Calculated properties

Crystal; Space group; System; Theory; Remark; Result
tetragonal YRh2Ge2 (yttrium rhodium germanide); I4/mmm; r2SCAN structure; LAK; -; "a-axis ρ₀λ figure of merit in the constant-mean-free-path approximation 21.3 ×10⁻¹⁶ Ω m²; ρλ along the c axis at constant λ 11.7 ×10⁻¹⁶ Ω m²; ρ·λ (constant-MFP model, with ρ taken as 3/Tr σ) 16.7 ×10⁻¹⁶ Ω m²"
Hf4Al3; P6/mmm; r2SCAN structure; LAK; -; "a-axis ρ₀λ figure of merit in the constant-mean-free-path approximation 41.9 ×10⁻¹⁶ Ω m²; ρλ along the c axis at constant λ 12.6 ×10⁻¹⁶ Ω m²; ρ·λ (constant-MFP model, with ρ taken as 3/Tr σ) 23.6 ×10⁻¹⁶ Ω m²"
rhombohedral Hg-In compound HgIn; R-3m; r2SCAN structure; LAK; -; "a-axis ρ₀λ figure of merit in the constant-mean-free-path approximation 9.05 ×10⁻¹⁶ Ω m²; ρλ along the c axis at constant λ 7.48 ×10⁻¹⁶ Ω m²; ρ·λ (constant-MFP model, with ρ taken as 3/Tr σ) 8.46 ×10⁻¹⁶ Ω m²"
orthorhombic Lu-Ni-Sn compound LuNiSn4; Cmmm; r2SCAN structure, axes a < c < b; r2SCAN; -; "a-axis ρ₀λ figure of merit in the constant-mean-free-path approximation 13.3 ×10⁻¹⁶ Ω m²; product of bulk resistivity and electron mean free path for current along b, with constant mean free path 52.3 ×10⁻¹⁶ Ω m²; ρλ along the c axis at constant λ 17.2 ×10⁻¹⁶ Ω m²; ρ·λ (constant-MFP model, with ρ taken as 3/Tr σ) 19.7 ×10⁻¹⁶ Ω m²"
Ba2BiSb2; Immm; r2SCAN structure, axes a < b < c; PBEsol; without dispersion, so weakly bound layers or chains may lie too far apart; "a-axis ρ₀λ figure of merit in the constant-mean-free-path approximation 36.2 ×10⁻¹⁶ Ω m²; product of bulk resistivity and electron mean free path for current along b, with constant mean free path 13.0 ×10⁻¹⁶ Ω m²; ρλ along the c axis at constant λ 176 ×10⁻¹⁶ Ω m²; ρ·λ (constant-MFP model, with ρ taken as 3/Tr σ) 27.2 ×10⁻¹⁶ Ω m²"
orthorhombic NaAuGe (sodium gold germanide); Imm2; r2SCAN structure, axes a < b < c; LAK; -; "a-axis ρ₀λ figure of merit in the constant-mean-free-path approximation 12.8 ×10⁻¹⁶ Ω m²; product of bulk resistivity and electron mean free path for current along b, with constant mean free path 38.1 ×10⁻¹⁶ Ω m²; ρλ along the c axis at constant λ 18.8 ×10⁻¹⁶ Ω m²; ρ·λ (constant-MFP model, with ρ taken as 3/Tr σ) 19.1 ×10⁻¹⁶ Ω m²"
tetragonal Mo5Ge3 (molybdenum germanide); I4/mcm; r2SCAN structure; r2SCAN; -; "a-axis ρ₀λ figure of merit in the constant-mean-free-path approximation 18.6 ×10⁻¹⁶ Ω m²; ρλ along the c axis at constant λ 14.2 ×10⁻¹⁶ Ω m²; ρ·λ (constant-MFP model, with ρ taken as 3/Tr σ) 16.8 ×10⁻¹⁶ Ω m²"
hexagonal Ca-Au-Bi compound CaAuBi; P6_3mc; r2SCAN structure; HSE06; "without dispersion, so weakly bound layers or chains may lie too far apart; its Fermi surface is small, so slight doping could change this greatly"; "a-axis ρ₀λ figure of merit in the constant-mean-free-path approximation 182 ×10⁻¹⁶ Ω m²; ρλ along the c axis at constant λ 397 ×10⁻¹⁶ Ω m²; ρ·λ (constant-MFP model, with ρ taken as 3/Tr σ) 222 ×10⁻¹⁶ Ω m²"
6R-calcium digermanide; -; r2SCAN structure; r2SCAN; -; "a-axis ρ₀λ figure of merit in the constant-mean-free-path approximation 93.8 ×10⁻¹⁶ Ω m²; ρλ along the c axis at constant λ 140 ×10⁻¹⁶ Ω m²; ρ·λ (constant-MFP model, with ρ taken as 3/Tr σ) 105 ×10⁻¹⁶ Ω m²"
hexagonal LuPtAs (lutetium platinum arsenide); P6_3/mmc; r2SCAN structure; PBEsol; -; "a-axis ρ₀λ figure of merit in the constant-mean-free-path approximation 44.6 ×10⁻¹⁶ Ω m²; ρλ along the c axis at constant λ 15.2 ×10⁻¹⁶ Ω m²; ρ·λ (constant-MFP model, with ρ taken as 3/Tr σ) 27.2 ×10⁻¹⁶ Ω m²"
monoclinic Rh-Ga compound Rh2Ga9; Pc; r2SCAN structure, axes b < a < c; r2SCAN; -; ρ·λ (constant-MFP model, with ρ taken as 3/Tr σ) 30.4 ×10⁻¹⁶ Ω m²
tetragonal La-Pd-Ga compound LaPd2Ga2; P4/nmm; r2SCAN structure; PBEsol; a lower, magnetic state may exist; "a-axis ρ₀λ figure of merit in the constant-mean-free-path approximation 9.90 ×10⁻¹⁶ Ω m²; ρλ along the c axis at constant λ 31.4 ×10⁻¹⁶ Ω m²; ρ·λ (constant-MFP model, with ρ taken as 3/Tr σ) 12.8 ×10⁻¹⁶ Ω m²"
orthorhombic Y-Au compound YAu3; Pmmn; r2SCAN structure, axes a < c < b; r2SCAN; -; "a-axis ρ₀λ figure of merit in the constant-mean-free-path approximation 16.9 ×10⁻¹⁶ Ω m²; product of bulk resistivity and electron mean free path for current along b, with constant mean free path 14.3 ×10⁻¹⁶ Ω m²; ρλ along the c axis at constant λ 19.8 ×10⁻¹⁶ Ω m²; ρ·λ (constant-MFP model, with ρ taken as 3/Tr σ) 16.7 ×10⁻¹⁶ Ω m²"
orthorhombic osmium diboride; Pmmn; r2SCAN structure, axes a < c < b; r2SCAN; -; "a-axis ρ₀λ figure of merit in the constant-mean-free-path approximation 18.4 ×10⁻¹⁶ Ω m²; product of bulk resistivity and electron mean free path for current along b, with constant mean free path 12.5 ×10⁻¹⁶ Ω m²; ρλ along the c axis at constant λ 16.7 ×10⁻¹⁶ Ω m²; ρ·λ (constant-MFP model, with ρ taken as 3/Tr σ) 15.4 ×10⁻¹⁶ Ω m²"
tetragonal CaNi2P2 (calcium nickel phosphide); I4/mmm; r2SCAN structure; HSE06; -; "a-axis ρ₀λ figure of merit in the constant-mean-free-path approximation 13.5 ×10⁻¹⁶ Ω m²; ρλ along the c axis at constant λ 10.8 ×10⁻¹⁶ Ω m²; ρ·λ (constant-MFP model, with ρ taken as 3/Tr σ) 12.5 ×10⁻¹⁶ Ω m²"
YNiC2; Amm2; r2SCAN structure, axes a < b < c; r²SCAN+SOC; the lattice has imaginary phonons at 295 K in one or more functionals; "a-axis ρ₀λ figure of merit in the constant-mean-free-path approximation 10.3 ×10⁻¹⁶ Ω m²; product of bulk resistivity and electron mean free path for current along b, with constant mean free path 34.2 ×10⁻¹⁶ Ω m²; ρλ along the c axis at constant λ 62.7 ×10⁻¹⁶ Ω m²; ρ·λ (constant-MFP model, with ρ taken as 3/Tr σ) 21.0 ×10⁻¹⁶ Ω m²"